{"compound": "Ag3CuAl2", "space_group": "Amm2", "method": "GGA-PBEsol", "DOS near EF (about ±0.2 eV) [states/eV per atom]": 0.261}
{"compound": "C15 ZrCr2", "method": "r²SCAN", "DOS near EF (about ±0.2 eV) [states/eV per atom]": 0.615, "G_VRH [GPa]": 51.33, "Young's modulus (Voigt–Reuss–Hill average) [GPa]": 141.4, "elastic constant C11 [GPa]": 254.5, "elastic constant C12 [GPa]": 161.1, "elastic constant C44 [GPa]": 54.65}